RPBE//rev-vdW-DF2 predicts that AlH2(iPr-amd) adsorbed on Al/Cu-terminated η2-CuAl(001) (axes b < c < a) (iPr-amd: N,N'-diisopropylacetamidinate) (remark: the same calculation in rev-vdW-DF2 missed its lab check) has an adsorption energy, with more negative values meaning stronger binding of -0.49 eV and an E_form using solid Al and CH4, NH3 and H2 gases as references of 7.45 eV. HSE06 ΔSCF on r2SCAN+rVV10 geometries gives a C atom (bonded to 3 H and C; one of 6 alike) of intact adsorbed Al(iBu)3 on hydroxylated α-Al2O3(0001), with 15.3 bridging OH per nm² (coverage 0.73 per nm²) (remark: not checked against measurements) a core-level C 1s binding-energy shift (relative to C bonded to 3 H and C in gaseous Al(iBu)3, a mean over 6 such atoms) of -1.60 eV. rev-vdW-DF2 predicts that an adatom of Al on the S face on free-standing monolayer WSSe (Janus 2H) (remark: a shallow level, mostly set by the cell's size; depends on the cell's size; such values missed their lab check) has a donor level (1+/0) above Ev of 1.30 eV, a donor level (1+/0) below Ec of 0.44 eV and an ε(+1/0) − E_vac of -4.34 eV. r²SCAN predicts that a Mn interstitial in Ni3Si (Pm-3m) (remark: not checked against measurements; it pushes an atom of Ni off its site) has a solution energy of Mn relative to bulk Mn of 3.59 eV. r²SCAN predicts that P on Si's site next to a vacancy of Si in HfSiO4 (I41/amd) (charge 0, C1 symmetry, atom: the defect's O, with 1 O and 2 Hf as neighbours) has a single-atom spring constant k_max along the stiffest direction with all other atoms clamped of 42.8 eV/Å², a middle eigenvalue of the on-site force-constant matrix with all other atoms held fixed of 14.8 eV/Å² and a minimum principal value of the onsite force-constant tensor Φii (all other atoms clamped) of 4.11 eV/Å². r2SCAN+rVV10//rev-vdW-DF2 predicts that the reaction Ti(N(CH3)2)3(Cp)* → Ti(CH3NCH2)(N(CH3)2)2(Cp)* + H* on Si-terminated C54-TiSi2(111) precovered with 8.8 Si per nm² (1.82 nm² cell) (remark: the same calculation in rev-vdW-DF2 missed its lab check on clean surfaces' barriers; the barrier may be too high, as the path starts above the reactants' lowest state; the search may have missed a lower arrangement of the layer) has an activation energy from the adsorbed reactant of 1.12 eV, a transition-state energy relative to the gas-phase reactant of -0.51 eV and a TS energy shift, covered minus clean surface, gas-referenced of -0.27 eV. dielectric-dependent range-separated hybrid r2SCAN gives free-standing 2H-WS2 monolayer with an adsorbed As atom an equilibrium charge state at midgap of 0.00 e, a largest stable q (signed) of 1 e and a lowest accessible stable charge state q of -1 e. HSE06 on r2SCAN geometries predicts that a Ga atom (bonded to 4 O; 2.57 Å from the defect) at interstitial H (charge -1; as a hydroxyl; nearest metals Ga at 2.4 Å, Ga at 2.6 Å, Zn at 2.7 Å, Ga at 2.8 Å and Ga at 2.8 Å) in amorphous ternary oxide containing gallium and zinc in a mole ratio of 1 to 1 (remark: such values missed their lab check; a learned potential made the glass; metals trap two of the electrons) has a NQCC C_Q for Ga-71 of 21.8 MHz. rev-vdW-DF2 with spin-orbit coupling gives an AbbA BccB bilayer of GaSe-type Ga2SeTe with an Se/Se interface, atomic planes Te-Ga-Ga-Se-Se-Ga-Ga-Te from the bottom (sites lettered from the bottom, anions in capitals) (remark: not checked against measurements) a ⟨φ⟩_top − ⟨φ⟩_bottom (layer averages of the electrostatic potential at the atoms) of -15.6 mV. r²SCAN predicts that a Ga atom (bonded to 5 O; to 4 O without the defect; 3.84 Å from the defect) at an O vacancy holding one H (charge -1; as H on metal; the missing O was bonded to 2 Ga and 1 Zn; nearest metals Ga at 1.6 Å, Ga at 1.6 Å, Zn at 2.3 Å, Ga at 2.9 Å and Ga at 3.1 Å) in amorphous ternary oxide containing gallium and zinc in a mole ratio of 5 to 1 (remark: such values missed their lab check; a learned potential made the glass; metals trap two of the electrons) has a NQCC C_Q for Ga-71 of 11.2 MHz and an asymmetry ηQ of the quadrupole coupling tensor of 0.49. r2SCAN+rVV10 predicts that the etch step (*O)Si(OH)3 + H2O(g) + H2O(g) → *OH + H2O(g) + Si(OH)4(g) (H2O breaking the last Si-O back bond, with a second H2O as the proton's relay; once the site has reacted with 2 H2O) on OH-functionalized amorphous SiO2 at 4.1 OH/nm² (at the Si that starts bonded to O at 1.62, O at 1.63, O at 1.63 and O at 1.63 Å, whose 1.63 Å bond breaks, 1.45 nm² cell) (remark: this method missed its lab check on barriers; one patch of a glass that a learned potential made; one site of one small amorphous model; the saddle may be that of another motion; the surface is metastable, as it has a lower form) has an Ea (from the adsorbed state) of 1.65 eV, an ETS (relative to separated reactants) of 0.17 eV, a reverse barrier height measured from the adsorbed product state of 1.15 eV and a largest forward energy span between any two states of the reaction profile, including desorption of 2.27 eV. transition-state theory on RPBE with r2SCAN+rVV10's prefactor gives a single Ta adatom on Pt(100) (remark: the same calculation in r2SCAN+rVV10 missed its lab check on barriers; the adatom is metastable, as it's lower once it enters or rearranges the surface) a jump rate per path along the easiest diffusion direction at 25 °C of 2.2e-22 s⁻¹, a jump rate per path along the easiest diffusion direction at 100 °C of 1.5e-15 s⁻¹, a jump rate per path along the easiest diffusion direction at 250 °C of 1e-07 s⁻¹ and a jump rate per path along the easiest diffusion direction at 400 °C of 0.0021 s⁻¹. HSE06 gives Cd-site Pt in wurtzite CdS (P6_3mc) a nearest-neighbor Pt-S distance (charge state +1) of 2.37 Å, an off-center displacement of Pt (charge state +1) of 0.02 Å, a nearest-neighbor Pt-S distance (charge state 0) of 2.38 Å, an off-center displacement of Pt (charge state 0) of 0.31 Å, a nearest-neighbor Pt-S distance (charge state -1) of 2.29 Å and an off-center displacement of Pt (charge state -1) of 0.85 Å. HSE06 ΔSCF on r2SCAN+rVV10 geometries predicts that an O atom (bonded to C and Si; one of 2 alike) of intact adsorbed Si(OEt)4 on β-Si3N4 (0001) surface without adsorbates (coverage 0.67 per nm²) (remark: not checked against measurements; the surface is metastable, as it has a lower form; partly dissociated, with a bond stretched by over 18%) has an O 1s core-level shift relative to O bonded to C and Si in gas-phase TEOS of 0.23 eV. r2SCAN+rVV10 predicts that a ferroelectric Pca2_1 ZrO2(001) film sandwiched between Ti-terminated TiN(111) electrodes under short-circuit conditions (8 cation planes thick, rock-salt TiN strained to fit the film, abrupt single-domain model, polarization counted from cubic fluorite, with 1/2 N added for each outermost cation at its top interface) (remark: not checked against measurements; a band edge is near the Fermi level in r2SCAN+rVV10, so carriers may spill into the film; electrons in the film probably pin an interface's barrier; such voltages were far off in lab checks, mostly with the wrong sign) has a built-in bias Vbi (TE minus BE electron barrier, D = 0) of 0.16 V. LDA predicts that polar orthorhombic (Pca21) HfO2 with Mg on 3.12% of the cation sites, compensating vacancies on 1.56% of the O sites and uncompensated vacancies on 3.12% of the O sites (stress-free, one quasi-random Hf31MgO61 cell) (remark: not checked against measurements) has a ⟨ε^S⟩, static relative permittivity of 21.3, a mean optical dielectric constant of 5.49, a static k value along the long a-axis at fixed strain of 19.0, an εb at fixed strain (static) of 22.9 and an εcc(0) at fixed strain, c being the polar axis of 22.0. RPBE on rescaled r2SCAN geometries gives a Br interstitial in NiSi (Pnma) (Br takes a site of Si and pushes that atom out, under 1 bar of Br2, if no compound forms) (remark: not checked against measurements; the small cell strains the interstitial, raising its energy) a base-10 logarithm of the solid solubility of bromine at 100 °C in atoms per matrix atom of -76.4, a base-10 logarithm of the solid solubility of bromine at 400 °C in atoms per matrix atom of -44.5 and a base-10 logarithm of the solid solubility of bromine at 800 °C in atoms per matrix atom of -29.6. r2SCAN on r2SCAN+rVV10 geometries predicts that substitutional N_O defect at the (010) 180° domain wall of Pca2_1 HfO2 (with the tetragonal pattern kept and the polar layers in register, at -2% biaxial strain across the polar axis, charge -1, defect at (0.25, 0.75, 0.25) of the non-polar parent's cell, 3-fold O site, one defect per 52 Å² of wall) (remark: not checked against measurements; uncorrected for its images' field, which can attract the wall) has an abs(E_domain 1 − E_domain 2) of the defect of 0.002 eV. RPBE//r2SCAN+rVV10 predicts that the reaction Y(OCH3)3* → Y vacancy + Y(OCH3)3(g) at a top Y atom (originally bonded to 3 O and 3 F) on bixbyite-structure Y2O3(111) fluorinated to 3.1 F per nm² (1.94 nm² cell) (remark: not checked against measurements) has an E_des(etch product) of 5.61 eV. ωB97M-V/SMD//B3LYP-D4 with no outer waters gives the [Ce(C5H8NO2)(H2O)7]2+ cation in aqueous media (tricapped trigonal prismatic, doublet, ligand bound by 1 amine N and 1 carboxyl O; ligand, in any protonation state: L-prolinate) a Wiberg bond index between Ce and the carboxyl O of the ligand of 0.43, a Wiberg bond index between Ce and the amine N of the ligand of 0.33, a minimum cerium–water Wiberg bond index of 0.27 and a largest Ce–O(water) Wiberg bond index of 0.28. LDA on PBEsol geometries predicts that randomly distributed Ru_Al substitutional defects in ScAl3 (Pm-3m) (12.0 per 100 lattice sites, or 16% of the Al sites) has an electronic density of states at the Fermi energy, N(EF) of 0.47 states/(eV atom). r²SCAN gives Zn0.67Mg0.33O:Se (wurtzite, 4.17% of anion sites substituted) (stress-free, one quasi-random Zn32Mg16O46Se2 cell, single domain) (remark: not checked against measurements) a piezoelectric constant e33 of 1.42 C/m2, a piezoelectric constant e31 of -0.60 C/m2, a piezoelectric constant e15 of -0.44 C/m2 and a clamped-film piezoelectric coefficient e31,f of -1.36 C/m2. LAK on r2SCAN geometries gives an O atom (bonded to 3 Ga; 3.58 Å from the defect) at an O vacancy holding one H (charge -1; as H on metal; the missing O was bonded to 3 Ga; nearest metals Ga at 1.8 Å, Ga at 1.8 Å, Ga at 2.0 Å, Ga at 3.3 Å and Ga at 3.6 Å) in amorphous ternary oxide containing indium and gallium in a mole ratio of 1 to 5 (remark: such values missed their lab check; a learned potential made the glass; metals trap two of the electrons, and in HSE06 such forms are almost never as stable as charge +1) a ¹⁷O quadrupolar coupling constant C_Q of 6.62 MHz. ωB97M-V/SMD//B3LYP-D4 gives Si–O bond cleavage by HF in the low-k organosilicate cluster model Si(CH3)(OH)2-OSiH3 in aqueous solution (1 further explicit water, etchant at 1 mol/L, associative path) (remark: this method missed its lab check) a contribution of the gas-phase electronic energy to Δ‡G at T = 25 °C of 28.4 kJ mol⁻¹, an implicit solvation contribution to the free energy barrier at 25 °C of 4.2 kJ mol⁻¹, a ZPE correction to the activation free energy at 25 °C of 8.5 kJ mol⁻¹, a ΔH_therm contribution to ΔG‡(25 °C) of -2.8 kJ mol⁻¹ and a −TΔS‡ at 25 °C of 47.8 kJ mol⁻¹.